Computed values

| formula | symmetry | theory | remark | result |
|---|---|---|---|---|
| RbMg₄As₃ (rubidium magnesium arsenide) | P4/mmm | r²SCAN+D4 | - | m_h* (harmonic average over directions) 0.748 m_e |
| Ba2AuP | Fm-3m | vdW-DF2 | - | m_h* (harmonic average over directions) 0.315 m_e; G_H 17.56 GPa; Young's modulus E in the Hill approximation 45.23 GPa; c11 77.90 GPa; c12 14.32 GPa |
| SrPb₄SeS₄ | Imm2 | PBEsol | doubtful | m_h* (harmonic average over directions) 0.200 m_e |
| AgAuAl₂O₄ (silver gold aluminum oxide) | P-6m2 | r2SCAN | - | m_h* (harmonic average over directions) 0.482 m_e |
| ordered Sc₀.₂₅Ga₀.₅Al₀.₂₅N | I-4 | r²SCAN+rVV10 | - | m_h* (harmonic average over directions) 2.624 m_e |
| Sr₂YSbO₆ | C2/m | optB88-vdW | doubtful | m_h* (harmonic average over directions) 2.453 m_e |
| PbB₂SnO₆ | R-3 | PBEsol | - | m_h* (harmonic average over directions) 1.836 m_e; G_H 47.85 GPa; Young's modulus E in the Hill approximation 126.5 GPa; c11 245.4 GPa; c12 93.98 GPa |
| La₄S₂TeSeH₄ | C2/m | HSE06 | - | m_h* (harmonic average over directions) 0.649 m_e; G_H 52.29 GPa; Young's modulus E in the Hill approximation 127.4 GPa; frequency of the highest optical mode at Γ in the computed cell 1085 cm^-1; alloy formation enthalpy from the P-3m1 parent compounds La₂SSeH₂ and La₂STeH₂ 11.15 meV atom⁻¹; Poisson's ratio (Voigt–Reuss–Hill average) 0.218 |
| Cs₂NaTaTe₂Se₂ | C2 | SCAN | - | m_h* (harmonic average over directions) 0.988 m_e; alloy formation enthalpy from the I-42m parent compounds Cs₂NaTaSe₄ and Cs₂NaTaTe₄ -0.482 meV atom⁻¹ |
| LuAt3 | Cmcm | r²SCAN+D3(BJ) | doubtful | m_h* (harmonic average over directions) 0.343 m_e |
| Li₂SrTiO₄ (lithium strontium titanium oxide) | I-42m | PBEsol+D3(BJ) | - | m_h* (harmonic average over directions) 2.605 m_e; G_H 43.33 GPa; Young's modulus E in the Hill approximation 112.6 GPa; c11 199.9 GPa; c12 59.37 GPa |
| ZnBeSi₂As₄ | I-4 | PBEsol | - | m_h* (harmonic average over directions) 0.203 m_e; G_H 50.87 GPa; Young's modulus E in the Hill approximation 125.5 GPa; c11 126.4 GPa; c12 53.59 GPa |